Simulation summary

1. AlPSe$_4$ [I$\bar{4}$, tetragonal]: r²SCAN ρ$_{calc}$ 3.86 g/cm^3, energy relative to competing phases 14 meV atom⁻¹, cohesive energy 3.33 eV per atom